[Sr(C2HO4)(H2O)6]+ in water (dodecahedral, singlet, ligand bound by 2 carboxyl O, protonated at carboxyl O; ligand, in any protonation state: oxalate) was studied in B3LYP-D4/C-PCM with no outer waters, where its shortest bond length from Sr to the ligand's carboxyl O equals 2.570 Å, its longest bond length from Sr to the ligand's carboxyl O equals 2.686 Å, its shortest bond length from Sr to water equals 2.602 Å and its longest bond length from Sr to water equals 2.631 Å.